| Formula | Symmetry | Functional | Logarithmic volume derivative of the magnetic moment | Incompressibility K [GPa] |
|---|---|---|---|---|
| Cr2C | P-3m1 | r2SCAN | 4.66 | 143 |
| orthorhombic MnCoGe | - | r2SCAN | 0.23 | 145 |
| rhombohedral SrGaF6 | R-3m | r2SCAN | 0.05 | 71.8 |
| cubic EuPb3 | Pm-3m | r2SCAN | 0.02 | 43.4 |
| monoclinic Mn2Pd6Ag | C2/m | r2SCAN | 0.27 | 152 |
| hexagonal CePt2B | P6_222 | r2SCAN | 0.52 | 143 |
| cubic Sr12MgAg6 | Im-3 | r2SCAN | -1.53 | 18.8 |
| tetragonal MnRh6Pd | P4/mmm | r2SCAN | 1.05 | 234 |
| NbFe2B | Cmcm | r2SCAN | 1.77 | 212 |
| tetragonal YZrAs | I4/mmm | r2SCAN | 5.21 | 92.0 |
| monoclinic Ca2ZnPtO6 | P2_1/c | r2SCAN | 0.13 | 149 |
| orthorhombic Ti6CuZn5 | Cmmm | r2SCAN | 2.00 | 119 |
| tetragonal Ca2Co3As4 | P-4m2 | r2SCAN | 2.20 | 88.4 |
| orthorhombic WMnB | Pmma | r2SCAN | 3.42 | 272 |
| rhombohedral Ba2Pt3RhO12 | R-3m | r2SCAN | 0.04 | 133 |
| tetragonal V2CrRu | P4/mmm | r2SCAN | 9.65 | 170 |